Computed values

r²SCAN+rVV10 predicts that a Ti adatom on Al(110) (remark: this method missed its lab check on metal adatoms; one such structure, met by chance) has an adsorption energy from the free atom, once it has entered or rearranged the surface of -5.246 eV.